Compound & System & Theory & Remark & Reaction energy with each species adsorbed separately [eV] \\
\hline
reaction Ru(Me-amd)2* + O* → Ru(Me-amd)* + CH3NC(CH3)(O)NCH3* on Ru(10-11) & Me-amd: N,N'-dimethylacetamidinate & optB88-vdW//rev-vdW-DF2 & this method puts whole depositions too far uphill & 1.22 \\
the reaction Mo(cyclo[CCHCHCHCHCH])(C6H6)* → Mo(C6H6)* + cyclo[CCHCHCHCHCH]* on Mo(321) & - & optB88-vdW//rev-vdW-DF2 & this method puts whole depositions too far uphill & -0.11 \\